First-principles data

At the PET-MAD-S 1.6 (machine-learned potential) level, a Vac_C (q = 0) center (site 5 of 5) in Nb₃WVC₅ (space group R3m) (40-atom supercell, referenced to the pure elements) shows an energy of formation of -0.3 eV.
According to r2SCAN, a Pd_Ca (q = 0) center in Ca₂Pd₂Si (space group Fdd2) (30-atom supercell, referenced to the pure elements) has an energy of formation of 1.2 eV.
According to HSE06, a neutral Ir vacancy in CaIr4Si2 (space group P42/mnm) (28-atom cell, from the pure elements) (remark: doubtful: it includes the strain energy of another functional's geometry) has an energy of formation of 2.3 eV.
At the r2SCAN level, a V_Ag (q = 0) center in Ag₂CrGaF₈ (space group Cmmm) (24-atom supercell, referenced to the pure elements) shows an energy of formation of 1.2 eV.
At the r²SCAN+SOC level, a neutral Hf vacancy in Hf2Zr2C3O (space group R-3m) (32-atom cell, from the pure elements) (remark: doubtful: it includes the strain energy of another functional's geometry) shows an energy of formation of 7.0 eV.
At the r²SCAN+D3(BJ)-ATM level, a neutral Zr vacancy (16-fold site) in Zr4SiC2 (space group P21/m) (28-atom cell, from the pure elements) shows an energy of formation of 4.4 eV.
According to MS0, a neutral N interstitial in BaLaNO (space group Pmc21) (32-atom cell, from the pure elements) (remark: doubtful: it includes the strain energy of another functional's geometry) has an energy of formation of 0.4 eV.
According to HSE06, a Hf_Ru (q = 0) center (next to 6 Hf, 6 Ru and 2 Ta) in Hf₅TaRu₆ (space group Immm) (24-atom supercell, referenced to the pure elements) (remark: doubtful: it includes the strain energy of another functional's geometry) has an energy of formation of 3.3 eV.
At the r²SCAN+rVV10 level, a V_N (q = 0) center in Cs₂FeNiC₆N₆ (space group Fm-3m) (32-atom supercell, referenced to the pure elements) shows an energy of formation of 5.4 eV.
At the PET-OMat-S (machine-learned potential) level, a neutral Pd-on-Hf antisite in HfFePdAl (space group I-4m2) (32-atom cell, from the pure elements) shows an energy of formation of 0.8 eV.
According to r²SCAN+rVV10, a Brᵢ (q = 0) center in CsSnFBr₂ (space group P-1) (30-atom supercell, referenced to the pure elements) (remark: doubtful: it includes the strain energy of another functional's geometry) has an energy of formation of 0.3 eV.
At the LDA level, a Ga_Si (q = 0) center (site 3 of 3) in Sr₂Pt₃GaSi₄ (space group P-4m2) (30-atom supercell, referenced to the pure elements) (remark: doubtful: it includes the strain energy of another functional's geometry) shows an energy of formation of 0.0 eV.
At the PET-OMat-S (machine-learned potential) level, a V_Ni (q = 0) center (next to 6 Fe, 4 Ni and 2 Si) in Fe₅Ni₆Si (space group C2/m) (24-atom supercell, referenced to the pure elements) shows an energy of formation of 1.7 eV.
At the HSE06 level, a Geᵢ (q = 0) center in La₂ScGe₂ (space group P4/mbm) (30-atom supercell, referenced to the pure elements) (remark: doubtful: it includes the strain energy of another functional's geometry) shows an energy of formation of -0.5 eV.
At the r2SCAN level, a Hᵢ (q = 0) center in MgCu₅ (space group R32) (24-atom simulation cell, Mg-rich chemical potentials) (remark: doubtful) shows an energy of formation of 0.3 eV.
At the HSE06 level, a Coᵢ (q = 0) center in CaCoF₅ (space group C2/c) (28-atom supercell, referenced to the pure elements) (remark: not the ground state; doubtful: it includes the strain energy of another functional's geometry) shows an energy of formation of -2.5 eV.
According to HSE06, a neutral Ti-on-Ni antisite in Ti3Ni4Si4 (space group C2/m) (33-atom cell, from the pure elements) (remark: doubtful: it includes the strain energy of another functional's geometry) has an energy of formation of 2.1 eV.
At the optPBE-vdW level, a neutral Ta-on-Ni antisite in Ta2Pd9Ni (space group P4/mmm) (48-atom cell, from the pure elements) (remark: doubtful: it includes the strain energy of another functional's geometry) shows an energy of formation of -0.7 eV.
At the BEEF-vdW level, an Oᵢ (q = 0) center in Cd₂Zn₂SeTe₃ (space group Pm) (32-atom supercell, referenced to the pure elements) (remark: doubtful: it includes the strain energy of another functional's geometry) shows an energy of formation of -0.2 eV.
At the r2SCAN level, a V_Hg (q = 0) center in Rb₂PdHg₂Cl₈ (space group C2/m) (26-atom supercell, referenced to the pure elements) shows an energy of formation of 1.7 eV.
At the LDA level, a V_Te (q = 0) center (site 8 of 10) in Nb₃Te₅ (space group P1) (32-atom simulation cell, Te-rich chemical potentials) (remark: doubtful: it includes the strain energy of another functional's geometry) shows an energy of formation of 3.9 eV.
According to r²SCAN+D4, a V_P (q = 0) center (site 1 of 3) in ordered InP₀.₃₇₅As₀.₆₂₅ (space group R3m) (48-atom supercell, referenced to the pure elements) (remark: doubtful: it includes the strain energy of another functional's geometry) has an energy of formation of 2.9 eV.
According to PBEsol, a V_Si (q = 0) center (next to 3 Si and 1 Sn) in ordered Sn₀.₆Ge₀.₁Si₀.₃ (space group R3m) (30-atom supercell, referenced to the pure elements) (remark: doubtful: it relaxed to a cell whose proportions differ from the given one's by over 8%) has an energy of formation of 1.4 eV.
At the MACE-MPA-0 (machine-learned potential) level, a V_Y (q = 0) center in MgY₂Sn₉ (space group P4/mmm) (24-atom supercell, referenced to the pure elements) shows an energy of formation of 2.0 eV.
At the PBEsol level, a neutral Zn-on-Cd antisite in CdHgZn2Te4 (space group Pmm2) (32-atom cell, from the pure elements) shows an energy of formation of 0.0 eV.
According to r2SCAN, a Zn_Au (q = 0) center (5-fold site) in Ca₃Au₄Zn₇ (space group P-1) (28-atom supercell, referenced to the pure elements) has an energy of formation of 1.0 eV.
At the LDA level, a Sb_P (q = 0) center (site 3 of 4) in Ga₃Al₃P₄Sb₂ (space group Cm) (36-atom supercell, referenced to the pure elements) (remark: doubtful: it includes the strain energy of another functional's geometry) shows an energy of formation of 0.6 eV.
According to PBEsol, a Mg_Ir (q = 0) center in MgYIr₄ (space group F-43m) (24-atom supercell, referenced to the pure elements) has an energy of formation of 0.0 eV.
According to HSE06, a Cᵢ (q = 0) center in RhCu₇ (space group Fm-3m) (32-atom simulation cell, Rh-rich chemical potentials) (remark: doubtful: it includes the strain energy of another functional's geometry) has an energy of formation of 1.9 eV.
According to HSE06, a V_Ag (q = 0) center (site 1 of 2) in Ag₂CuAlSe₄ (space group I-4) (32-atom supercell, referenced to the pure elements) (remark: doubtful: it includes the strain energy of another functional's geometry) has an energy of formation of 1.7 eV.
According to HSE06, a Cᵢ (q = 0) center in Ta₇WC₄ (space group Pm) (24-atom supercell, referenced to the pure elements) (remark: doubtful: it includes the strain energy of another functional's geometry) has an energy of formation of 0.0 eV.
According to HSE06, a neutral Cr vacancy in Cr3GaHfSe8 (space group R3m) (26-atom cell, from the pure elements) (remark: doubtful: it includes the strain energy of another functional's geometry) has an energy of formation of 4.7 eV.